Computed values

hafnium diboride [P6/mmm], shear displacement by [0001] across the (112̄0) plane, between atomic planes 1.57 Å apart by RPBE on r2SCAN geometries (remark: not checked against measurements) → unstable stacking-fault energy, also relaxed sideways 3205 mJ/m²
molybdenum monophosphide [P6̄m2], shear displacement of 1/3[112̄0] across the (0001) slip plane by RPBE on r2SCAN geometries (remark: not checked against measurements) → unstable stacking-fault energy, also relaxed sideways 2051 mJ/m²
gallium(III) antimonide [F4̄3m], shear displacement of 1/2[11̄0] across the (111) slip plane, in the glide set by HSE06 on r2SCAN geometries (remark: not checked against measurements; the cell has little or no gap) → unstable stacking-fault energy, also relaxed sideways 1137 mJ/m²
zinc monosulfide [F4̄3m], shear displacement of 1/2[11̄0] across the (111) slip plane, in the shuffle set, with 2×10²⁰ free electrons per cm³ by HSE06 on r2SCAN geometries (remark: not checked against measurements) → unstable stacking-fault energy, also relaxed sideways 824 mJ/m²
elemental lead [Fm3̄m], shear displacement of 1/6[112̄] across the (111) slip plane, beside an intrinsic fault, as in twinning by DFT-r2SCAN (remark: not checked against measurements) → unstable stacking fault energy γ_usf relative to the perfect crystal, relaxed only along the fault normal 70.2 mJ/m², fraction of the full slip at which the generalized stacking fault energy peaks, relaxed only along the normal 0.57, maximum restoring stress, relaxation along the plane normal only 0.36 GPa, GSFE at full slip relative to the perfect crystal, out-of-plane relaxation only 53.8 mJ/m²
niobium disilicide [P6₂22], shear displacement of 1/3[112̄0] across the (0001) slip plane, between atomic planes 2.19 Å apart by DFT-r2SCAN (remark: not checked against measurements) → γ_usf with in-plane atomic positions held fixed and relaxation along the plane normal 2168 mJ/m², fraction of the full slip at which the generalized stacking fault energy peaks, relaxed only along the normal 0.25, maximum restoring stress, relaxation along the plane normal only 25.97 GPa
rhodium aluminide [Pm3̄m], shear displacement by [001] across the (110) plane, under 2% compressive biaxial strain in the plane by DFT-r2SCAN (remark: not checked against measurements) → γ_usf with in-plane atomic positions held fixed and relaxation along the plane normal 1561 mJ/m², fraction of the full slip at which the generalized stacking fault energy peaks, relaxed only along the normal 0.5, maximum restoring stress, relaxation along the plane normal only 16.97 GPa
gallium monoarsenide [F4̄3m], shear displacement of 1/6[112̄] across the (111) slip plane, in the glide set, under 2% tensile biaxial strain in the plane by PBEsol on r2SCAN geometries (remark: not checked against measurements) → γ_usf with in-plane atomic positions held fixed and relaxation along the plane normal 1188 mJ/m², generalized stacking fault energy (GSFE) at the end of the slip path, relaxed only normal to the fault plane 59.6 mJ/m²
boron nitride [F4̄3m], shear displacement of 1/2[110] across the (001) slip plane, between atomic planes 0.90 Å apart by PBEsol on r2SCAN geometries (remark: not checked against measurements) → γ_usf with in-plane atomic positions held fixed and relaxation along the plane normal 13738 mJ/m²
molybdenum monocarbide [P6̄m2], shear displacement by [0001] across the (011̄0) plane by RPBE on r2SCAN geometries (remark: not checked against measurements) → γ_usf with in-plane atomic positions held fixed and relaxation along the plane normal 2198 mJ/m²
zinc telluride [F4̄3m], shear displacement of 1/2[11̄0] across the (111) slip plane, in the shuffle set, under 2% tensile biaxial strain in the plane by HSE06 on r2SCAN geometries (remark: not checked against measurements) → unstable stacking-fault energy, also relaxed sideways 692 mJ/m²
tantalum(IV) carbide [Fm3̄m], shear displacement of 1/2[11̄0] across the (110) slip plane, under 3% tensile strain along the plane's normal, counting the work against that constant stress by DFT-r2SCAN (remark: not checked against measurements) → γ_usf with in-plane atomic positions held fixed and relaxation along the plane normal 921 mJ/m², fraction of the full slip at which the generalized stacking fault energy peaks, relaxed only along the normal 0.28, maximum restoring stress, relaxation along the plane normal only 19.03 GPa